Calculated properties

Sb diffusion along Si⁴⁺–O–Si⁴⁺ in a-SiO2 (model A, crossing 1, ∠Si–O–Si = 119°) by hybrid DFT (HSE06) => formation energy relative to the atom in crystalline Si 3.41 eV, energy change in the hop -0.295 eV, migration barrier 0.289 eV
N hopping along Si¹⁺-Si³⁺-O at a Si(111)/SiO2 interface, model A (entry 29: Si-Si 2.34 Å, Si-O-Si 136°) at -8.0% strain by PET-MAD (a learned potential) => formation energy relative to the atom in crystalline Si -1.55 eV, energy change in the hop 4.75 eV
C hopping along S(for O)-Si⁴⁺-O at a Si(001)/SiO2 interface, model B (around 11: Si-O-Si 138° and 134°) at -3.0% strain by PET-MAD (a learned potential) => formation energy relative to the atom in crystalline Si 3.92 eV, energy change in the hop -0.861 eV
As hopping along Si⁰-Si¹⁺-O at a Si(111)/SiO2 interface, model A (entry 5: Si-Si 2.38 Å, Si-O-Si 124°) at +0.4% strain by PET-MAD (a learned potential) => formation energy relative to the atom in crystalline Si 2.45 eV, energy change in the hop -1.21 eV
S diffusing via O-Si⁴⁺-O in a-SiO2 (model C, site 144, Si-O-Si bond angles of 165° and 142°) by PET-MAD (a learned potential) => formation energy relative to the atom in crystalline Si 2.43 eV, energy change in the hop -0.573 eV
Si jump Si³⁺ → O → Si⁴⁺ in Si(111)/SiO2 interface model A (across no. 2, Si-O-Si bond angle of 122°) by PET-MAD (a learned potential) => formation energy relative to the atom in crystalline Si 1.45 eV, energy change in the hop 0.485 eV
Ge hopping along O-Si⁴⁺-S(for O) at a Si(110)/SiO2 interface, model D (around 12: Si-O-Si 128° and 127°) by r2SCAN (CP2K, relaxed, arrangements: 3) => formation energy relative to the atom in crystalline Si 3.64 eV, energy change in the hop -0.188 eV
Bi hopping along Ge(for Si³⁺)-O-Si⁴⁺ at a Si(111)/SiO2 interface, model A (across 33: Si-O-Si 149°) at -3.8% strain by hybrid DFT (HSE06) => formation energy relative to the atom in crystalline Si 1.70 eV, energy change in the hop 5.60 eV
Ge hopping along C(for Si²⁺)-O-Si²⁺ at a Si(001)/SiO2 interface, model A (across 7: Si-O-Si 138°) at -6.0% strain by HSE06 (VASP, on relaxed structures, arrangements: 3) => formation energy relative to the atom in crystalline Si 1.49 eV, energy change in the hop 1.56 eV
Tl hopping along O-Si⁴⁺-O at a rough Si(001)/SiO2 interface (around 19: Si-O-Si 142° and 132°) by PET-MAD (a learned potential) => formation energy relative to the atom in crystalline Si -2.19 eV, migration barrier 5.70 eV
P hopping along Si²⁺-O-Ge(for Si⁴⁺) at a Si(001)/SiO2 interface, model A (across 24: Si-O-Si 148°) by PET-MAD (a learned potential) => formation energy relative to the atom in crystalline Si 3.24 eV, migration barrier 0.727 eV
germanium diffusing by the O-Si⁴⁺-O route where SiO2 meets the Si(001) substrate (interface model A, around site 3, Si-O-Si bridging angles 124° and 162°) by PET-MAD (a learned potential) => formation energy relative to the atom in crystalline Si 4.40 eV, energy change in the hop -0.0894 eV
strained Si(110)/SiO2 interface model A (ε = -0.1%) with Pb hopping via Si³⁺-O-Si³⁺ (site 17, θ(Si-O-Si) = 143°) by PET-MAD (a learned potential) => formation energy relative to the atom in crystalline Si 2.25 eV, energy change in the hop -0.936 eV
Ba hop via O-Si⁴⁺-O (Si(111)/SiO2 interface, model A, around site 1, ∠Si-O-Si 117°/117°, strain -2.4%) by HSE06 (VASP, on relaxed structures) => formation energy relative to the atom in crystalline Si -5.81 eV, energy change in the hop 2.37 eV
O–Ge_Si–O hop of Si at Si(111)/SiO2 (model A, site 16, Ge at the Si⁴⁺ position, θ(Si–O–Si) = 139°, 152°) by r2SCAN (VASP, relaxed, arrangements: 3) => formation energy relative to the atom in crystalline Si 2.92 eV, energy change in the hop -0.0689 eV
P hopping along Si⁰-Si¹⁺-O at a thick Si(001)/SiO2 interface, model D (entry 38: Si-Si 2.33 Å, Si-O-Si 145°) at -3.0% strain by hybrid DFT (HSE06) => formation energy relative to the atom in crystalline Si 3.32 eV, energy change in the hop -0.885 eV, migration barrier 1.20 eV
oxygen diffusion via Si⁰–Si²⁺–NH, with NH on one O site, in SiO2/Si(111) interface model A (entry 71: d(Si–Si) = 2.41 Å, ∠Si–O–Si = 148°) at strain ε = -3.0% by hybrid DFT (HSE06) => formation energy relative to the atom in crystalline Si -1.14 eV, energy change in the hop 3.87 eV
Si hopping along Si²⁺-O-C(for Si³⁺) at a Si(110)/SiO2 interface, model D (across 12: Si-O-Si 134°) at -1.8% strain by hybrid DFT (HSE06) => formation energy relative to the atom in crystalline Si 2.84 eV, energy change in the hop -0.853 eV
Si hopping along O-Si⁴⁺-NH(for O) at a rough Si(001)/SiO2 interface (around 1: Si-O-Si 115° and 132°) at +3.9% strain by hybrid DFT (HSE06) => formation energy relative to the atom in crystalline Si 3.57 eV, energy change in the hop 1.36 eV
Na hopping along O-Pb(for Si⁴⁺)-O in amorphous SiO2, model D (around 16: Si-O-Si 115° and 123°) by r2SCAN (CP2K, relaxed, arrangements: 3) => formation energy relative to the atom in crystalline Si -5.17 eV, energy change in the hop 0.0501 eV
C hopping along Si⁰-Si³⁺-O at a Si(110)/SiO2 interface, model A (entry 8: Si-Si 2.34 Å, Si-O-Si 134°) at -5.0% strain by HSE06 (CP2K, on relaxed structures) => formation energy relative to the atom in crystalline Si 0.564 eV, energy change in the hop 5.05 eV
Si³⁺–Si³⁺–O jump of I in a-SiO2 with one V_O (entry 3, 2.32 Å Si–Si bond, 119° Si–O–Si angle) by PET-MAD (a learned potential) => formation energy relative to the atom in crystalline Si -2.93 eV, migration barrier 3.48 eV
N hopping along O-Si⁴⁺-S(for O) in amorphous SiO2, model A (around 79: Si-O-Si 137° and 138°) at -3.0% strain by hybrid DFT (HSE06) => formation energy relative to the atom in crystalline Si 2.90 eV, energy change in the hop -1.79 eV, migration barrier 1.54 eV
B hopping along Si³⁺-Si³⁺-O at a Si(001)/SiO2 interface, model B (entry 2: Si-Si 2.26 Å, Si-O-Si 125°) by PET-MAD (a learned potential) => formation energy relative to the atom in crystalline Si 4.20 eV, energy change in the hop -2.97 eV
As hopping along Ge(for Si²⁺)-O-Si⁴⁺ at a Si(111)/SiO2 interface, model A (across 5: Si-O-Si 130°) at +0.4% strain by PET-MAD (a learned potential) => formation energy relative to the atom in crystalline Si 2.48 eV, energy change in the hop 1.03 eV
Bi hopping along O-Si⁴⁺-O at a Si(001)/SiO2 interface, model B (around 5: Si-O-Si 125° and 134°) at +0.4% strain by PET-MAD (a learned potential) => formation energy relative to the atom in crystalline Si 4.34 eV, migration barrier 1.15 eV
Si hopping along C(for Si²⁺)-NH(for O)-Si³⁺ at a Si(001)/SiO2 interface, model A (across 18: Si-O-Si 144°) by PET-MAD (a learned potential) => formation energy relative to the atom in crystalline Si 3.09 eV, energy change in the hop -3.23 eV
H migration along the Si⁰-Si³⁺-O path at the Si(110)/SiO2 interface (model H, entry 52, Si-Si bond length 2.31 Å, Si-O-Si angle 146°) by hybrid DFT (HSE06) => formation energy relative to the atom in crystalline Si -0.243 eV, energy change in the hop 0.507 eV, migration barrier 1.15 eV
Ge hopping along S(for O)-Sn(for Si⁴⁺)-O at a rough Si(001)/SiO2 interface (around 13: Si-O-Si 132° and 121°) by PET-MAD (a learned potential) => formation energy relative to the atom in crystalline Si 1.67 eV, energy change in the hop 0.577 eV